crystal  system  theory  remark  E<sub>ads</sub> of the molecule (negative = bound) [eV]
TiN (100), bare  WCl5 adsorbed on a full inhibitor layer of bis(dimethylamino)dimethylsilane (bound by SiMe2(NMe2)2 → SiC4H12N* + C2H6N*; 1.1 per nm²), A = 1.78 nm² per cell  r2SCAN+rVV10  not checked against measurements  -3.38
amorphous HfO<sub>2</sub> with 6.7 OH/nm²  MoCl5 adsorbed on a full inhibitor layer of bis(dimethylamino)dimethylsilane (bound by SiMe2(NMe2)2 + H* → SiC4H12N* + C2H7N; 1.7 per nm²), less one molecule per cell,, A = 1.19 nm² per cell  optB88-vdW//r2SCAN+rVV10  not checked against measurements; its electronic state is in doubt; one patch of a glass that a learned potential made  -1.05